Calculated properties

1. Ba₂O₆SrTe (001) surface in #87: band alignment in G0W0 (on r2SCAN's bands) (remark: from the mean of two faces 0.5 eV apart; about 1.5 eV more on a face of like energy) E_vac − E_VBM (G0W0, lowest-energy surface) 6.14 eV, one-shot GW electron affinity at the most stable facet -0.03 eV